Computed values

When a missing O atom with added F near the Al2O3-on-As-terminated-In0.5Ga0.5As(001) interface (a-Al2O3, 2.8 Å from interface 1 = upper As-terminated In0.5Ga0.5As(001) surface in contact with Al2O3) is calculated with r2SCAN meta-GGA (remark: one site in one model; shallow levels aren't counted), the stable charge across the gap of In0.5Ga0.5As is 1 e.